DFT results

1. O vacancy with added OH near the interface of SiO2 on Si0.75Ge0.25(001) strained to Si, d_int = 0.3 Å (in Si0.75Ge0.25, from interface #1): HSE06 (remark: one site in one model; a lower structure may be missing; not checked against measurements) ΔE_pass vs. H2 and O2 molecules, Fermi level at the Si0.75Ge0.25 midgap (exothermic < 0) -3.72 eV, passivation energy E_pass (H2O in, 1/2 H2 out, negative = exothermic) at midgap Fermi level of Si0.75Ge0.25 -1.10 eV